{"formula": "reaction SiH3N(CH3)2* → N(CH3)2* + SiH3* on Si-terminated tetragonal MoSi2(112) precovered with 3.6 (Cp) per nm²", "case": "1.65 nm² cell", "xc": "r2SCAN+rVV10//rev-vdW-DF2", "remark": "the same calculation in rev-vdW-DF2 missed its lab check on clean surfaces' barriers; the layer rearranges into a higher form than its reference, and a lower one may exist; the search may have missed a lower arrangement of the layer; it binds differently on the clean surface; the clean surface's cell may differ in width", "energy of the transition state less that on the clean surface, both relative to the gas [eV]": 1.91}
{"formula": "a 2-atom Mn cluster on Si(100)-(2×1), with one H on each dimer atom", "case": "lowest form found, including any reaction with the surface", "xc": "r2SCAN+rVV10", "remark": "an atom lies within the surface; the lowest form lies wholly beneath the top layer; it reacts with the surface, and a lower structure may well be missing", "shortest Mn-Mn distance within the cluster [Å]": 2.90, "shortest distance to a surface Si atom [Å]": 2.40, "net Bader charge on the cluster [e]": 1.03, "net Hirshfeld spin moment on the cluster [μB]": 6.2, "adhesion energy against the free cluster frozen in this shape (positive if bound) [eV]": 3.40}
{"formula": "Cu at the Σ5 (310)/[001] symmetric tilt GB in body-centred cubic W", "case": "substituting for W 2.1 Å from the boundary plane, one solute atom per 0.79 nm²", "xc": "r²SCAN", "remark": "this method missed its lab check", "segregation energy from a substitutional site in bulk W (negative if bound) [eV]": -0.38}
{"formula": "wurtzite aluminum nitride", "case": "pair made of Y incorporated on the Al sublattice and Hf incorporated on the Al sublattice (Y_{Al}–Hf_{Al}), charge 0, spin 1/2, about C1 symmetry, nucleus: N with 3 Al at 1.87 to 1.89 Å and 1 Hf at 2.10 Å, 2.1 Å from the atom with the most spin", "xc": "r2SCAN on HSE06 geometries", "quadrupole coupling eQVzz/h of ¹⁴N [MHz]": -0.91, "net spin on the atom (in its Voronoi cell) [electrons]": 0.037}